First-principles data

Zr2Co2PSb [R3m], (11-20) face, thickness t = 8.3 Å / PBE / mean distance to the nearest neighbour: 2.412 Å / distance between the film's outermost nuclei: 6.660 Å / shortest distance between two atoms: 2.291 Å
tetragonal platinous sulfide, (101) face, thickness t = 9.2 Å / PBE / mean distance to the nearest neighbour: 2.285 Å / distance between the film's outermost nuclei: 7.521 Å / shortest distance between two atoms: 2.242 Å
zinc-blende ZnS, (110) face, thickness t = 3.9 Å / r²SCAN / mean distance to the nearest neighbour: 2.244 Å / distance between the film's outermost nuclei: 2.177 Å / shortest distance between two atoms: 2.244 Å
SnSi, (100) film, about 11 Å thick, with In for the outermost Si / PBE / mean distance to the nearest neighbour: 2.842 Å / height between the outermost atoms: 9.844 Å / distance from a replaced site to the nearest atom of the rest of the film: 3.176 Å
MnCoSi [Pnma], (010) face, thickness t = 3.5 Å / LDA / mean distance to the nearest neighbour: 2.311 Å / distance between the film's outermost nuclei: 2.166 Å / shortest distance between two atoms: 2.295 Å
CuGaSeTe [Cc], (010) face, thickness t = 12.3 Å / PBEsol / mean distance to the nearest neighbour: 2.424 Å / distance between the film's outermost nuclei: 10.84 Å / shortest distance between two atoms: 2.324 Å
Bi2As4Se2Te7, free-standing 2D crystal / PBE / mean distance to the nearest neighbour: 2.835 Å / height between the outermost atoms: 7.262 Å / lattice constant a: 4.128 Å / lattice constant b: 21.55 Å / mean distance from As to its 6 nearest neighbours: 2.913 Å
copper silver sulfide (AgCuS) [Cmcm], (100) face, thickness t = 3.9 Å / PBEsol / mean distance to the nearest neighbour: 2.223 Å / distance between the film's outermost nuclei: 3.041 Å / shortest distance between two atoms: 2.156 Å
Mg5ZnO6 [C2/m], (100) face, thickness t = 12.7 Å / r²SCAN / mean distance to the nearest neighbour: 2.093 Å / distance between the film's outermost nuclei: 10.63 Å / shortest distance between two atoms: 2.077 Å
Ru [Fm-3m], (001) surface, 9.4 Å film / PBEsol / mean distance to the nearest neighbour: 2.607 Å / distance between the film's outermost nuclei: 7.372 Å / shortest distance between two atoms: 2.592 Å
TiMoC [P3m1], (11-20) face, thickness t = 7.5 Å / PBEsol / mean distance to the nearest neighbour: 2.044 Å / distance between the film's outermost nuclei: 5.919 Å / shortest distance between two atoms: 1.985 Å
B3 aluminium arsenide, (110) face, thickness t = 10.1 Å / r²SCAN / mean distance to the nearest neighbour: 2.437 Å / distance between the film's outermost nuclei: 8.443 Å / shortest distance between two atoms: 2.415 Å
ordered Al0.5Ga0.5N [P3m1], (11-20) face, thickness t = 7.9 Å / PBE / mean distance to the nearest neighbour: 1.875 Å / distance between the film's outermost nuclei: 6.510 Å / shortest distance between two atoms: 1.784 Å
ordered Ta0.5Nb0.5N [Pmm2], (010) face, thickness t = 10.3 Å / r²SCAN / mean distance to the nearest neighbour: 2.164 Å / distance between the film's outermost nuclei: 8.704 Å / shortest distance between two atoms: 2.048 Å
HfTa2Mo2C5 [C2/m], (110) surface, 8.9 Å film / PBE / mean distance to the nearest neighbour: 2.073 Å / distance between the film's outermost nuclei: 8.170 Å / shortest distance between two atoms: 1.877 Å
3R-molybdenum(IV) sulfide, free-standing 2D crystal, 3L / r2SCAN+D3(BJ) / mean distance to the nearest neighbour: 2.401 Å / height between the outermost atoms: 15.44 Å / mean spacing of the layers: 6.163 Å
α-As2Te3 [C2/m], (100) surface, 7.0 Å film / PBE / mean distance to the nearest neighbour: 2.737 Å / distance between the film's outermost nuclei: 6.104 Å / shortest distance between two atoms: 2.656 Å
rock-salt indium mononitride [Fm-3m], (110) face, thickness t = 6.6 Å / PBEsol / mean distance to the nearest neighbour: 2.208 Å / distance between the film's outermost nuclei: 4.813 Å / shortest distance between two atoms: 2.178 Å
ε-tantalum(III) nitride [P-62m], (10-11) face, thickness t = 7.3 Å / PBEsol / mean distance to the nearest neighbour: 2.034 Å / distance between the film's outermost nuclei: 6.578 Å / shortest distance between two atoms: 1.978 Å
Al4PAs2Sb [Cm], (010) face, thickness t = 6.1 Å / PBEsol / mean distance to the nearest neighbour: 2.430 Å / distance between the film's outermost nuclei: 4.880 Å / shortest distance between two atoms: 2.328 Å
beta-antimony(III,V) oxide, (001) face, thickness t = 9.1 Å / PBEsol / mean distance to the nearest neighbour: 1.973 Å / distance between the film's outermost nuclei: 8.647 Å / shortest distance between two atoms: 1.926 Å
fluorite cadmium difluoride [Fm-3m], (110) face, thickness t = 9.4 Å / LDA / mean distance to the nearest neighbour: 2.252 Å / distance between the film's outermost nuclei: 7.557 Å / shortest distance between two atoms: 2.217 Å
LaSO [Cmce], (110) face, thickness t = 10.9 Å / r²SCAN / mean distance to the nearest neighbour: 2.216 Å / distance between the film's outermost nuclei: 9.954 Å / shortest distance between two atoms: 2.090 Å
Ag2SnTe3 [Imm2], (100) face, thickness t = 6.8 Å / PBEsol / mean distance to the nearest neighbour: 2.709 Å / distance between the film's outermost nuclei: 5.129 Å / shortest distance between two atoms: 2.685 Å
HfTiSe2Te2 [Pm], free-standing 2D crystal, 1-layer / r2SCAN+D3(BJ) / mean distance to the nearest neighbour: 2.656 Å / height between the outermost atoms: 3.304 Å / lattice constant a: 3.761 Å / lattice constant b: 6.510 Å
TiNbCN [P3m1], (11-20) face, thickness t = 8.9 Å / PBEsol / mean distance to the nearest neighbour: 2.072 Å / distance between the film's outermost nuclei: 7.258 Å / shortest distance between two atoms: 1.926 Å
PbCdTe2 [Pmn21], (100) face, thickness t = 4.6 Å / PBE / mean distance to the nearest neighbour: 2.988 Å / distance between the film's outermost nuclei: 3.111 Å / shortest distance between two atoms: 2.906 Å
TiCoSi [Pnma], (100) face, thickness t = 12.2 Å / PBE / mean distance to the nearest neighbour: 2.351 Å / distance between the film's outermost nuclei: 12.06 Å / shortest distance between two atoms: 2.188 Å
NbSSe [R3m], free-standing 2D crystal, 4L / PBE+D3(BJ) / mean distance to the nearest neighbour: 2.507 Å / height between the outermost atoms: 21.43 Å / mean spacing of the layers: 6.059 Å
W2CoNi [Pmmm], (110) face, thickness t = 6.4 Å / PBEsol / mean distance to the nearest neighbour: 2.551 Å / distance between the film's outermost nuclei: 4.235 Å / shortest distance between two atoms: 2.535 Å
aluminium antimonide (AlSb) [F-43m], (110) face, thickness t = 8.7 Å / PBEsol / mean distance to the nearest neighbour: 2.653 Å / distance between the film's outermost nuclei: 7.111 Å / shortest distance between two atoms: 2.643 Å
SnSi2CGe2 [Imm2], (100) face, thickness t = 7.7 Å / PBE / mean distance to the nearest neighbour: 2.098 Å / distance between the film's outermost nuclei: 6.569 Å / shortest distance between two atoms: 1.786 Å